Computed values

Within r2SCAN+U, YMn3Al4O12 [Im-3, No. 204] is found to have a dω_max/dP of 4.3 cm-1/GPa, a Grüneisen parameter γ_i of the highest-wavenumber mode of 1.42, a minimum phonon Gruneisen parameter with a low-frequency cutoff of 50 cm-1 of 0.65 and a bulk modulus of 229 GPa.
Within r²SCAN, CaAu4Cd2 [I4/mmm, No. 139] is found to have a ρ (I ∥ a) at room temperature of 12 μΩ·cm and a ρ (I ∥ c) at room temperature of 17 μΩ·cm.
Within r²SCAN, BaAg2SiSeS3 [P1] is found to have a vibrational contribution to the free energy at 50 K of 32 meV atom⁻¹, a vibrational contribution to the free energy at 100 K of 26 meV atom⁻¹, a vibrational contribution to the free energy at 200 K of 2 meV atom⁻¹, a vibrational contribution to the free energy at 298 K of -32 meV atom⁻¹, a vibrational contribution to the free energy at 600 K of -180 meV atom⁻¹ and a vibrational contribution to the free energy at 1000 K of -433 meV atom⁻¹.
Within r2SCAN+rVV10, PbSn3Te4 [Cmmm, No. 65] (remark: has imaginary modes) is found to have a wavenumber of the most imaginary phonon mode of -33 cm^-1.